BaLaB$_{2}$O$_{6}$ (space group C2/c) by DFT-r2SCAN -> centroid of the Ba-projected phonon DOS 78 cm⁻¹, centroid of the La-projected phonon DOS 102 cm⁻¹, centroid of the B-projected phonon DOS 825 cm⁻¹, centroid of the O-projected phonon DOS 406 cm⁻¹
zinc pyroarsenate (space group C2/c) by DFT-r2SCAN -> centroid of the Zn-projected phonon DOS 178 cm⁻¹, centroid of the As-projected phonon DOS 329 cm⁻¹, centroid of the O-projected phonon DOS 463 cm⁻¹
gold monosulfide (space group C2/m) by r2SCAN+rVV10 -> phonon band center 195 cm⁻¹, Debye temperature Θ$_{D}$ based on the mean phonon frequency ⟨ω⟩ 374 K, largest gap in the phonon spectrum 112 cm⁻¹, vibrational zero-point energy 36.3 meV/atom, c$_{V}$(298 K) 0.197 kJ/(kg K)
LaBa$_{2}$AsO$_{6}$ (space group Fm$\bar{3}$m) by DFT-r2SCAN -> centroid of the Ba-projected phonon DOS 95 cm⁻¹, centroid of the La-projected phonon DOS 159 cm⁻¹, centroid of the As-projected phonon DOS 304 cm⁻¹, centroid of the O-projected phonon DOS 388 cm⁻¹
magnesium fluoroborate (space group C2/m) by r2SCAN+rVV10 -> centroid of the Mg-projected phonon DOS 336 cm⁻¹, centroid of the B-projected phonon DOS 904 cm⁻¹, centroid of the F-projected phonon DOS 365 cm⁻¹
SnCa$_{7}$N$_{6}$ (space group Ibam) by DFT-r2SCAN -> centroid of the Ca-projected phonon DOS 209 cm⁻¹, centroid of the Sn-projected phonon DOS 190 cm⁻¹, centroid of the N-projected phonon DOS 386 cm⁻¹
lutetium metaphosphate (space group Cc) by DFT-r2SCAN -> centroid of the Lu-projected phonon DOS 131 cm⁻¹, centroid of the P-projected phonon DOS 650 cm⁻¹, centroid of the O-projected phonon DOS 525 cm⁻¹
TaEuBa$_{2}$O$_{6}$ (space group R$\bar{3}$) by DFT-r2SCAN -> centroid of the Ba-projected phonon DOS 94 cm⁻¹, centroid of the Eu-projected phonon DOS 150 cm⁻¹, centroid of the Ta-projected phonon DOS 176 cm⁻¹, centroid of the O-projected phonon DOS 355 cm⁻¹
CaBiO3 (space group R3) by DFT-r2SCAN -> centroid of the Ca-projected phonon DOS 221 cm⁻¹, centroid of the Bi-projected phonon DOS 128 cm⁻¹, centroid of the O-projected phonon DOS 361 cm⁻¹
RuAg$_{2}$F$_{8}$ (space group C2/m) by DFT-r2SCAN -> centroid of the Ag-projected phonon DOS 108 cm⁻¹, centroid of the Ru-projected phonon DOS 281 cm⁻¹, centroid of the F-projected phonon DOS 279 cm⁻¹
AlBa$_{2}$SbO$_{6}$ (space group Fm$\bar{3}$m) by DFT-r2SCAN -> centroid of the Ba-projected phonon DOS 133 cm⁻¹, centroid of the Al-projected phonon DOS 321 cm⁻¹, centroid of the Sb-projected phonon DOS 243 cm⁻¹, centroid of the O-projected phonon DOS 408 cm⁻¹
V$_{2}$Cu$_{2}$BaO$_{8}$ (space group I$\bar{4}$2d) by DFT-r2SCAN -> centroid of the Ba-projected phonon DOS 94 cm⁻¹, centroid of the Cu-projected phonon DOS 202 cm⁻¹, centroid of the V-projected phonon DOS 411 cm⁻¹, centroid of the O-projected phonon DOS 428 cm⁻¹
MnZn$_{4}$Se$_{4}$S (space group Imm2) by DFT-r2SCAN -> centroid of the Zn-projected phonon DOS 146 cm⁻¹, centroid of the Mn-projected phonon DOS 164 cm⁻¹, centroid of the Se-projected phonon DOS 159 cm⁻¹, centroid of the S-projected phonon DOS 254 cm⁻¹
FeCuAgF$_{6}$ (space group C2/c) by r2SCAN+U -> centroid of the Ag-projected phonon DOS 83 cm⁻¹, centroid of the Cu-projected phonon DOS 203 cm⁻¹, centroid of the Fe-projected phonon DOS 267 cm⁻¹, centroid of the F-projected phonon DOS 281 cm⁻¹
potassium closo-hexaborate (space group Fm$\bar{3}$m) by DFT-r2SCAN -> centroid of the K-projected phonon DOS 105 cm⁻¹, centroid of the B-projected phonon DOS 672 cm⁻¹, centroid of the H-projected phonon DOS 1300 cm⁻¹
ScBe5 (space group P6/mmm) by DFT-r2SCAN -> centroid of the Sc-projected phonon DOS 231 cm⁻¹, centroid of the Be-projected phonon DOS 490 cm⁻¹